Relaxed structures from a DFT study of these cases:
- Pt on Si's site with added H near the interface of SiO2 on Si(001)
- Pt on Si's site near the interface of SiO2 on Si(001)

They can include metastable forms and reference structures, such as a clean host or a free molecule. Learned potentials proposed many of the starting structures, and made any amorphous part.

A periodic cell (H6O86PtSi165, charge +1, net moment 1 μB), relaxed in r2SCAN:
258
Lattice="12.1738 0 0 0 12.1738 0 -0.3008 0.1299 29.8115" pbc="T T T"
O 0.977 8.34 0.007
O 5.984 6.089 0.105
Si 9.379 11.261 0.113
O 3.821 1.403 0.215
Si 2.473 8.96 0.406
Si 2.272 0.937 0.54
O 10.436 10.099 0.483
Si 4.494 5.567 0.631
Si 11.739 7.688 0.632
Si 7.133 10.583 0.628
Si 5.301 1.938 0.694
Si 11.922 3.927 0.727
Si 7.472 6.637 0.669
Si 9.574 3.3 0.889
O 9.9 0.315 1.017
Si 2.338 10.997 1.681
Si 3.533 7.354 1.825
Si 6.129 0.097 1.921
Si 1.131 2.454 1.946
Si 7.219 8.609 1.934
Si 10.923 9.445 1.927
Si 8.43 4.985 2.032
Si 12.119 5.883 1.985
Si 4.837 3.754 2.067
Si 9.679 1.412 2.215
Si 4.189 11.58 3.142
Si 5.34 8.029 3.239
Si 0.531 10.436 3.164
Si 2.935 3.161 3.311
Si 1.781 6.66 3.26
Si 9.055 9.116 3.334
Si 7.82 0.71 3.429
Si 11.599 1.805 3.446
Si 6.659 4.304 3.406
Si 10.263 5.577 3.385
Si 1.143 8.572 4.543
Si 3.562 1.242 4.558
Si 6.011 6.201 4.639
Si 4.766 9.826 4.625
Si 10.898 3.703 4.69
Si 2.384 4.938 4.721
Si 8.46 10.989 4.672
Si -0.03 12.134 4.72
Si 7.222 2.502 4.786
Si 9.671 7.367 4.76
Si 1.798 0.634 6.016
Si 5.346 1.859 6.017
Si 0.542 4.329 6.045
Si 4.221 5.553 6.036
Si 11.541 7.998 6.019
Si 2.946 9.182 5.973
Si 6.606 10.398 6.004
Si 10.281 11.589 6.05
Si 9.086 3.096 6.07
Si 7.819 6.76 6.057
Si 5.997 0.047 7.377
Si 9.692 1.266 7.403
Si 1.169 2.481 7.368
Si 4.796 3.703 7.379
Si 8.454 4.926 7.404
Si -0.05 6.161 7.387
Si 3.584 7.378 7.376
Si 7.218 8.59 7.398
Si 10.901 9.787 7.418
Si 2.374 10.994 7.382
Si 7.835 0.672 8.722
Si 11.525 1.895 8.749
Si 2.982 3.106 8.743
Si 6.629 4.289 8.746
Si 10.296 5.546 8.743
Si 1.772 6.751 8.748
Si 5.405 7.968 8.762
Si 9.052 9.187 8.757
Si 0.549 10.429 8.764
Si 4.181 11.606 8.753
Si -0.052 0.094 10.127
Si 3.588 1.282 10.105
Si 7.251 2.483 10.115
Si 10.925 3.732 10.12
Si 2.39 4.926 10.117
Si 6.025 6.119 10.105
Si 9.636 7.336 10.1
Si 1.143 8.574 10.091
Si 4.807 9.794 10.115
Si 8.453 11.041 10.088
Si 11.465 7.989 11.427
Si 1.765 0.721 11.494
Si 5.423 1.866 11.467
Si 9.09 3.114 11.46
Si 0.604 4.327 11.514
Si 4.219 5.479 11.495
Si 7.841 6.701 11.495
Si 2.96 9.166 11.453
Si 6.631 10.442 11.453
Si 10.267 11.682 11.453
Si 7.246 8.598 12.743
Si 10.839 9.821 12.747
Si -0.102 6.185 12.801
Si 3.689 7.367 12.814
Si 2.371 11.016 12.757
Si 6.043 0.077 12.857
Si 9.701 1.331 12.852
Si 1.189 2.525 12.945
Si 4.814 3.649 12.872
Si 8.453 4.866 12.882
Pt 1.838 6.706 14.044
Si 0.525 10.375 14.043
Si 9.015 9.239 14.114
Si 4.168 11.601 14.137
Si 7.875 0.757 14.22
Si 10.337 5.498 14.19
Si 5.476 8.035 14.16
Si 11.503 1.914 14.274
Si 3.047 3.072 14.339
Si 6.613 4.228 14.268
Si 1.118 8.504 15.343
Si 6.11 6.21 15.429
Si 9.736 7.408 15.367
Si 2.765 5.142 15.549
Si 4.83 9.82 15.529
Si 8.421 11.061 15.503
Si -0.097 12.137 15.468
Si 3.586 1.115 15.671
Si 10.86 3.723 15.684
Si 7.131 2.409 15.778
O 1.465 5.167 16.539
Si 8.007 6.642 16.657
Si 11.375 8.316 16.742
Si 2.881 9.277 16.729
Si 6.46 10.966 16.813
Si 10.363 11.28 16.809
Si 1.789 12.218 16.837
Si 8.839 3.584 16.915
Si 5.527 1.075 17.038
Si 4.548 5.618 17.02
O 8.299 5.116 17.163
O 2.283 10.706 17.235
Si 0.282 4.401 17.348
O 10.882 9.781 17.267
H 4.976 4.33 17.645
O 7.836 7.701 17.877
H 10.147 12.089 18.035
O 11.657 7.461 18.086
O 3.106 8.329 18.055
O 0.969 3.178 18.163
O 6.881 10.214 18.218
O 1.336 0.623 18.289
O 9.207 3.136 18.445
Si 4.217 7.293 18.657
Si 11.669 6.02 18.828
Si 7.045 8.723 18.841
O 5.551 8.135 19.029
Si 1.565 2.003 19.089
Si 4.585 1.362 19.242
O 10.146 5.593 19.195
O 3.17 2.2 19.262
Si 9.584 4.146 19.671
O 4.306 12.029 19.812
O 3.718 6.696 20.102
O 5.589 2.16 20.229
O 0.398 6.176 20.151
O 7.887 8.83 20.204
O 10.787 3.428 20.448
O 0.761 1.916 20.486
O 8.293 4.463 20.542
H 2.138 10.956 20.578
O 6.03 5.694 20.83
H 2.385 7.853 20.97
O 10.533 0.896 21.144
O 7.959 1.514 21.122
O 8.652 11.179 21.133
Si 3.451 11.374 21.06
Si 11.507 2.197 21.193
Si 4.659 6.336 21.404
Si 8.135 9.704 21.547
Si 6.498 2.031 21.565
Si 7.187 4.882 21.612
Si 0.522 6.867 21.611
O 1.696 7.974 21.632
Si 9.06 0.464 21.673
O 4.237 10.107 21.679
O 11.321 7.605 22.017
O 3.297 0.333 22.21
O 6.608 3.502 22.236
O 5.005 7.684 22.208
O 3.938 5.224 22.322
O 6.737 9.745 22.338
O 9.257 9.077 22.497
O 5.815 1.023 22.639
O 0.783 5.647 22.639
Si 5.229 9.238 22.598
O 11.744 2.666 22.719
O 7.729 5.834 22.802
Si 4.292 1.109 23.217
O 3.866 2.662 23.175
O 9.943 4.582 23.184
Si 10.422 8.226 23.196
O 8.993 0.532 23.288
Si 3.842 4.21 23.588
Si 10.969 3.525 23.853
Si 8.941 5.661 23.863
O 9.727 7.05 24.076
Si 1.06 5.296 24.183
O 11.328 9.119 24.206
O 4.97 9.421 24.194
O 2.427 4.469 24.313
O 11.279 0.254 24.463
Si 9.827 0.946 24.601
O 4.223 0.43 24.689
O 10.063 2.536 24.747
O -0.128 4.337 24.742
O 5.02 4.506 24.666
O 1.139 6.663 25.025
O 1.678 11.996 24.965
O 4.8 7.045 25.134
O 8.408 5.121 25.279
Si 5.428 8.5 25.452
O 7.055 8.487 25.599
Si 0.201 12.161 25.607
Si 11.182 9.367 25.812
Si 3.065 12.269 25.768
O 9.053 0.462 25.909
Si 4.937 5.608 25.852
O 9.584 9.421 26.047
O -0.26 10.747 26.287
Si 1.112 7.371 26.475
O 2.256 8.516 26.506
O 0.298 1.317 26.574
O 11.857 8.13 26.633
Si 8.078 9.262 26.598
O 2.897 1.393 26.733
Si 7.751 5.067 26.745
O 6.276 5.723 26.741
O 3.29 11.002 26.739
O 3.671 5.245 26.768
O 7.461 10.747 26.812
O 4.815 8.975 26.879
O 7.471 3.538 27.175
Si 8.273 12.092 27.19
Si 3.318 9.474 27.255
Si 1.546 1.929 27.457
O 1.742 3.549 27.623
O 1.376 6.205 27.59
O 7.263 1.023 27.782
Si 2.471 5.006 27.811
O 8.723 5.865 27.774
O 8.194 8.473 28.004
Si 7.289 2.514 28.402
O 9.331 11.729 28.359
Si 8.746 7.157 28.784
O 3.028 9.38 28.848
O 1.268 1.215 28.89
H -0.149 4.303 29.133
O 5.896 2.63 29.24
H 6.044 10.492 29.198
O 3.159 5.166 29.276
O 10.274 7.424 29.327
O 8.563 2.801 29.352

A periodic cell (H6O86PtSi165), relaxed in r2SCAN:
258
Lattice="12.1738 0 0 0 12.1738 0 -0.3008 0.1299 29.8115" pbc="T T T"
O 0.947 8.343 0.001
O 5.955 6.095 0.093
Si 9.337 11.26 0.127
O 3.787 1.411 0.205
Si 2.443 8.966 0.401
Si 2.239 0.938 0.536
O 10.386 10.087 0.483
Si 4.469 5.571 0.628
Si 11.712 7.69 0.634
Si 7.09 10.586 0.626
Si 5.27 1.943 0.678
Si 11.881 3.929 0.722
Si 7.444 6.637 0.661
Si 9.536 3.296 0.888
O 9.868 0.304 1.038
Si 2.294 11.001 1.676
Si 3.493 7.355 1.817
Si 6.085 0.103 1.913
Si 1.087 2.455 1.938
Si 7.179 8.608 1.925
Si 10.882 9.441 1.929
Si 8.389 4.983 2.027
Si 12.077 5.882 1.985
Si 4.801 3.756 2.057
Si 9.636 1.414 2.222
Si 4.14 11.59 3.135
Si 5.296 8.034 3.231
Si 0.482 10.446 3.161
Si 2.89 3.171 3.299
Si 1.736 6.668 3.256
Si 9.007 9.118 3.333
Si 7.769 0.716 3.427
Si 11.553 1.817 3.449
Si 6.615 4.308 3.402
Si 10.216 5.581 3.384
Si 3.508 1.253 4.548
Si 1.089 8.579 4.538
Si 5.957 6.203 4.63
Si 4.711 9.832 4.613
Si 10.838 3.709 4.697
Si 2.329 4.943 4.714
Si 8.4 10.992 4.667
Si 12.085 12.141 4.719
Si 7.166 2.507 4.783
Si 9.613 7.368 4.76
Si 1.741 0.649 6.005
Si 5.288 1.868 6.012
Si 0.483 4.341 6.043
Si 4.164 5.562 6.028
Si 11.482 8.009 6.015
Si 2.891 9.192 5.966
Si 6.541 10.404 5.999
Si 10.214 11.6 6.045
Si 9.019 3.103 6.079
Si 7.756 6.761 6.053
Si 5.932 0.055 7.372
Si 9.618 1.269 7.41
Si 1.101 2.489 7.364
Si 4.73 3.712 7.37
Si 8.374 4.931 7.416
Si 12.054 6.171 7.385
Si 3.52 7.385 7.367
Si 7.139 8.59 7.385
Si 10.831 9.8 7.409
Si 2.318 11.012 7.367
Si 7.755 0.679 8.736
Si 11.454 1.906 8.746
Si 2.917 3.114 8.731
Si 10.219 5.558 8.741
Si 1.706 6.764 8.739
Si 8.969 9.187 8.732
Si 0.487 10.46 8.738
Si 6.536 4.308 8.763
Si 5.332 7.971 8.765
Si 4.119 11.617 8.751
Si 12.062 0.11 10.126
Si 3.522 1.296 10.102
Si 7.156 2.499 10.126
Si 10.857 3.744 10.114
Si 2.316 4.928 10.101
Si 5.912 6.129 10.145
Si 9.541 7.351 10.088
Si 1.067 8.608 10.051
Si 4.728 9.799 10.11
Si 8.366 11.022 10.078
Si 9.01 3.134 11.442
Si 11.385 8.002 11.363
Si 2.875 9.176 11.432
Si 10.192 11.654 11.416
Si 1.707 0.755 11.502
Si 5.327 1.897 11.497
Si 0.528 4.352 11.497
Si 4.079 5.516 11.545
Si 7.749 6.712 11.503
Si 6.547 10.426 11.461
Si -0.008 6.299 12.73
Si 10.766 9.804 12.726
Si 2.295 11.027 12.74
Si 5.961 0.077 12.847
Si 9.607 1.308 12.772
Si 7.088 8.568 12.786
Si 4.713 3.689 12.922
Si 8.422 4.893 12.888
Si 3.367 7.375 12.865
Si 1.147 2.571 12.957
Si 0.471 10.33 14.027
Si 10.386 5.557 14.111
Si 8.93 9.202 14.088
Si 4.1 11.581 14.133
Si 7.814 0.754 14.183
Si 11.412 1.868 14.161
Si 5.253 7.985 14.184
Si 6.553 4.259 14.278
Pt 1.733 6.494 14.3
Si 2.969 3.129 14.454
Si 1.145 8.485 15.349
Si 9.689 7.393 15.365
Si 8.388 11.053 15.446
Si -0.138 12.135 15.411
Si 10.748 3.673 15.526
Si 5.989 6.203 15.488
Si 4.748 9.818 15.564
Si 3.55 1.109 15.654
Si 7.079 2.402 15.752
Si 2.623 5.044 15.958
O 11.953 3.742 16.637
Si 7.944 6.629 16.649
Si 11.361 8.322 16.696
Si 1.73 0.12 16.806
Si 2.801 9.351 16.805
Si 6.453 10.939 16.766
Si 10.328 11.285 16.753
Si 8.786 3.585 16.87
Si 5.516 1.024 16.995
O 8.249 5.109 17.178
Si 4.529 5.571 17.187
O 10.868 9.793 17.209
O 2.193 10.791 17.316
Si 0.947 4.51 17.488
O 7.807 7.669 17.896
H 5.143 4.443 17.952
H 10.097 12.083 17.984
O 1.236 0.898 18.149
O 11.701 7.518 18.058
O 3.06 8.384 18.121
O 6.938 10.219 18.173
O 9.239 3.102 18.37
O 1.452 3.491 18.657
Si 4.198 7.355 18.696
Si 11.96 6.084 18.758
Si 7.043 8.74 18.827
O 10.495 5.405 18.978
O 5.528 8.225 19.033
Si 1.712 2.012 19.216
Si 4.765 1.189 19.262
O 3.301 1.875 19.446
Si 9.75 4.093 19.561
O 4.627 11.845 19.873
O 5.764 2.064 20.189
O 0.528 6.357 20.159
O 3.765 6.768 20.174
O 7.876 8.832 20.203
O 10.832 3.273 20.409
O 8.503 4.615 20.434
H 2.284 11.044 20.484
O 0.854 1.79 20.571
O 6.133 5.721 20.752
Si 3.606 11.312 21.048
O 8.115 1.512 21.137
O 8.701 11.148 21.148
O 10.65 0.779 21.227
Si 11.585 2.109 21.216
H 2.465 7.994 21.197
Si 4.769 6.328 21.392
Si 6.646 2.035 21.542
Si 7.342 4.933 21.489
Si 8.134 9.691 21.548
Si 9.149 0.411 21.706
Si 0.573 6.943 21.655
O 4.19 9.959 21.709
O 1.743 8.041 21.831
O 11.341 7.645 22.025
O 6.775 3.544 22.106
O 3.494 0.276 22.198
O 4.06 5.182 22.279
O 5.15 7.62 22.275
O 6.731 9.797 22.332
O 9.216 9.026 22.523
O 0.777 5.663 22.627
Si 5.265 9.192 22.626
O 5.959 1.1 22.685
O 11.792 2.654 22.724
O 7.827 5.863 22.727
Si 4.417 1.113 23.218
O 3.927 2.647 23.158
O 9.984 4.563 23.199
Si 10.425 8.227 23.206
O 9.025 0.479 23.32
Si 3.904 4.199 23.555
Si 8.978 5.655 23.846
Si 11.016 3.507 23.854
O 9.782 7.029 24.1
O 2.477 4.482 24.244
Si 1.096 5.293 24.157
O 11.317 9.145 24.206
O 5.002 9.406 24.217
O 11.319 0.232 24.454
Si 9.87 0.925 24.613
O 4.29 0.449 24.699
O 10.109 2.516 24.749
O -0.071 4.319 24.736
O 5.057 4.495 24.663
O 1.18 6.653 25.012
O 1.729 11.992 24.952
O 8.382 5.126 25.246
O 4.797 7.036 25.152
Si 5.443 8.481 25.477
O 7.072 8.468 25.617
Si 0.248 12.146 25.592
Si 11.198 9.369 25.815
Si 3.115 12.274 25.759
O 9.107 0.459 25.934
Si 4.941 5.591 25.851
O 9.604 9.42 26.079
O -0.218 10.738 26.285
O 0.328 1.308 26.548
Si 1.135 7.367 26.458
O 2.274 8.518 26.496
O 11.877 8.12 26.612
Si 8.089 9.264 26.607
O 2.922 1.388 26.736
Si 7.75 5.072 26.726
O 6.272 5.72 26.75
O 3.332 10.999 26.725
O 3.67 5.208 26.751
O 7.47 10.752 26.788
O 4.828 8.958 26.903
O 7.476 3.544 27.164
Si 8.276 12.098 27.186
Si 3.33 9.475 27.256
Si 1.561 1.919 27.449
O 1.74 3.539 27.615
O 1.387 6.201 27.575
O 7.249 1.031 27.743
O 8.722 5.883 27.746
Si 2.47 4.994 27.8
O 8.181 8.49 28.021
Si 7.267 2.515 28.384
O 9.303 11.737 28.379
Si 8.728 7.158 28.782
O 3.003 9.393 28.843
O 1.253 1.205 28.874
H -0.191 4.309 29.126
O 5.867 2.622 29.213
H 6.015 10.503 29.185
O 8.532 2.789 29.349
O 3.15 5.16 29.264
O 10.256 7.423 29.321

A periodic cell (H6O86PtSi165), relaxed in r2SCAN:
258
Lattice="12.1738 0 0 0 12.1738 0 -0.3008 0.1299 29.8115" pbc="T T T"
O 0.972 8.341 0.007
O 5.98 6.091 0.104
Si 9.372 11.264 0.117
O 3.818 1.405 0.211
Si 2.468 8.961 0.409
Si 2.268 0.938 0.543
O 10.432 10.106 0.488
Si 4.49 5.568 0.635
Si 11.734 7.692 0.639
Si 7.126 10.584 0.634
Si 5.296 1.939 0.697
Si 11.918 3.93 0.733
Si 7.468 6.639 0.675
Si 9.57 3.304 0.895
O 9.888 0.325 1.012
Si 2.332 10.998 1.683
Si 3.528 7.355 1.827
Si 6.124 0.099 1.926
Si 1.128 2.456 1.948
Si 7.215 8.61 1.94
Si 10.919 9.449 1.933
Si 8.425 4.988 2.038
Si 12.113 5.886 1.99
Si 4.833 3.755 2.069
Si 9.674 1.415 2.219
Si 4.181 11.582 3.147
Si 5.334 8.03 3.244
Si 0.526 10.439 3.17
Si 2.93 3.163 3.316
Si 1.776 6.663 3.266
Si 9.051 9.119 3.341
Si 7.815 0.712 3.436
Si 11.595 1.806 3.449
Si 6.653 4.305 3.412
Si 10.258 5.58 3.392
Si 1.137 8.573 4.549
Si 3.555 1.244 4.564
Si 6.005 6.201 4.646
Si 4.756 9.827 4.628
Si 10.894 3.703 4.694
Si 2.38 4.94 4.726
Si 8.454 10.992 4.68
Si -0.035 12.137 4.727
Si 7.215 2.503 4.793
Si 9.666 7.37 4.768
Si 1.792 0.637 6.025
Si 5.337 1.86 6.027
Si 4.214 5.556 6.045
Si 11.536 8.001 6.029
Si 2.938 9.183 5.982
Si 6.594 10.4 6.007
Si 9.081 3.098 6.075
Si 0.538 4.332 6.051
Si 7.813 6.762 6.065
Si 10.278 11.592 6.058
Si 5.986 0.045 7.385
Si 9.69 1.271 7.411
Si 1.164 2.486 7.378
Si 4.789 3.706 7.389
Si 8.452 4.925 7.411
Si -0.054 6.163 7.396
Si 3.575 7.38 7.386
Si 7.202 8.595 7.4
Si 10.896 9.79 7.427
Si 2.366 10.995 7.391
Si 7.829 0.673 8.724
Si 11.521 1.906 8.763
Si 2.973 3.112 8.758
Si 6.625 4.293 8.752
Si 10.291 5.549 8.75
Si 1.765 6.753 8.763
Si 5.395 7.968 8.771
Si 9.036 9.191 8.751
Si 0.546 10.429 8.778
Si 4.174 11.597 8.768
Si -0.054 0.101 10.135
Si 3.582 1.281 10.111
Si 7.248 2.482 10.116
Si 10.934 3.747 10.14
Si 2.385 4.931 10.139
Si 6.011 6.116 10.114
Si 9.618 7.346 10.091
Si 1.134 8.575 10.11
Si 4.785 9.781 10.138
Si 8.442 11.042 10.089
Si 11.429 8 11.413
Si 1.763 0.727 11.509
Si 5.421 1.861 11.47
Si 9.085 3.12 11.459
Si 4.217 5.484 11.514
Si 7.831 6.702 11.489
Si 2.952 9.13 11.49
Si 6.625 10.434 11.454
Si 10.257 11.69 11.452
Si 0.596 4.372 11.551
Si 7.246 8.594 12.749
Si 10.833 9.834 12.742
Si -0.109 6.262 12.83
Si 2.363 11.006 12.76
Si 6.039 0.069 12.856
Si 9.699 1.34 12.852
Si 4.807 3.637 12.879
Si 8.439 4.868 12.881
Si 3.655 7.325 12.883
Si 1.196 2.544 12.957
Si 0.513 10.376 14.046
Pt 1.833 6.614 14.104
Si 9.016 9.24 14.106
Si 4.172 11.569 14.132
Si 7.874 0.757 14.214
Si 10.317 5.517 14.164
Si 5.479 8.017 14.153
Si 11.506 1.922 14.275
Si 6.606 4.224 14.262
Si 3.062 3.044 14.369
Si 1.104 8.481 15.304
Si 6.115 6.202 15.433
Si 9.733 7.415 15.371
Si 4.829 9.794 15.532
Si 8.418 11.06 15.495
Si -0.1 12.142 15.465
Si 2.865 5.103 15.585
Si 3.591 1.076 15.662
Si 10.869 3.749 15.661
Si 7.138 2.409 15.773
O 1.523 5.152 16.544
Si 8.008 6.639 16.65
Si 11.389 8.33 16.718
Si 2.862 9.239 16.692
Si 6.458 10.955 16.802
Si 10.358 11.281 16.802
Si 1.793 12.186 16.83
Si 8.855 3.588 16.901
Si 5.533 1.063 17.023
Si 4.615 5.561 17.072
O 8.315 5.117 17.169
O 2.26 10.665 17.226
Si 0.309 4.408 17.317
O 10.872 9.784 17.268
H 5.155 4.346 17.753
O 7.819 7.682 17.887
O 3.101 8.285 18.019
H 10.137 12.092 18.027
O 0.941 3.158 18.147
O 11.67 7.473 18.07
O 6.892 10.212 18.214
O 1.355 0.6 18.288
O 9.226 3.136 18.435
Si 4.225 7.279 18.642
Si 11.691 6.028 18.798
Si 7.037 8.721 18.835
O 5.537 8.155 19.04
Si 1.562 1.994 19.067
Si 4.583 1.366 19.219
O 3.166 2.205 19.248
O 10.173 5.594 19.186
Si 9.599 4.152 19.655
O 4.303 12.037 19.809
O 0.413 6.183 20.133
O 3.72 6.701 20.101
O 5.582 2.162 20.219
O 7.879 8.828 20.204
O 0.761 1.908 20.472
O 10.785 3.43 20.456
O 8.306 4.475 20.528
H 2.141 10.949 20.581
O 6.041 5.707 20.826
H 2.389 7.857 20.96
O 10.534 0.894 21.142
O 7.956 1.509 21.113
O 8.654 11.177 21.14
Si 3.453 11.379 21.053
Si 11.511 2.195 21.182
Si 4.665 6.345 21.394
Si 6.495 2.034 21.548
Si 8.135 9.7 21.543
Si 7.197 4.886 21.596
Si 0.53 6.866 21.593
O 1.706 7.971 21.631
Si 9.059 0.465 21.668
O 4.248 10.121 21.683
O 11.329 7.602 22.01
O 3.294 0.337 22.207
O 6.614 3.506 22.217
O 5.005 7.688 22.21
O 3.951 5.228 22.315
O 6.745 9.743 22.35
O 9.261 9.07 22.491
O 5.814 1.03 22.631
O 0.786 5.645 22.627
Si 5.232 9.241 22.598
O 11.753 2.657 22.713
O 7.737 5.827 22.798
Si 4.292 1.113 23.209
O 3.867 2.667 23.174
O 9.949 4.575 23.183
Si 10.427 8.221 23.186
O 8.993 0.542 23.285
Si 3.851 4.217 23.58
Si 10.98 3.519 23.845
Si 8.948 5.655 23.859
O 9.735 7.043 24.07
Si 1.066 5.3 24.17
O 11.328 9.116 24.201
O 4.969 9.423 24.195
O 2.438 4.482 24.306
O 11.279 0.247 24.459
Si 9.83 0.946 24.597
O 4.223 0.433 24.682
O 10.078 2.534 24.749
O -0.116 4.334 24.732
O 5.028 4.509 24.661
O 1.138 6.667 25.013
O 1.678 11.993 24.96
O 4.795 7.047 25.136
O 8.415 5.12 25.279
Si 5.425 8.501 25.452
O 7.052 8.488 25.6
Si 0.202 12.157 25.603
Si 4.94 5.608 25.849
Si 11.181 9.363 25.807
Si 3.066 12.268 25.762
O 9.058 0.463 25.908
O 9.583 9.416 26.044
O -0.259 10.742 26.282
Si 1.113 7.369 26.466
O 2.255 8.516 26.501
O 0.299 1.312 26.571
O 11.857 8.126 26.627
Si 8.077 9.262 26.598
O 2.896 1.39 26.729
Si 7.755 5.07 26.745
O 6.28 5.728 26.734
O 3.291 11 26.731
O 3.677 5.235 26.766
O 7.463 10.75 26.805
O 4.813 8.974 26.88
O 7.469 3.543 27.177
Si 8.276 12.095 27.189
Si 3.315 9.474 27.255
Si 1.546 1.925 27.457
O 1.744 3.545 27.62
O 1.38 6.2 27.577
O 7.267 1.029 27.777
Si 2.474 5.003 27.809
O 8.724 5.871 27.773
O 8.191 8.476 28.004
Si 7.288 2.518 28.405
O 9.328 11.726 28.361
Si 8.742 7.161 28.79
O 3.019 9.382 28.845
O 1.267 1.211 28.888
H -0.157 4.306 29.136
O 5.893 2.627 29.238
H 6.041 10.494 29.201
O 3.159 5.169 29.273
O 10.271 7.43 29.329
O 8.561 2.808 29.352
